With rev-vdW-DF2, we obtain for the surface reaction SiH2Cl2* → SiHCl2* + H* over Si-terminated CoSi2(111) with a preadsorbed ethylcyclopentadienyl density of 3.4 per nm² (1.49 nm² cell) (remark: this method missed its lab check on clean surfaces' barriers; the layer has a lower arrangement that the search missed; the barrier may be too high, as the path starts above the reactants' lowest state; DFT didn't follow the whole path) an Ea from the adsorbed reactant of 1.01 eV and a transition-state energy relative to the gas-phase reactant of 0.62 eV.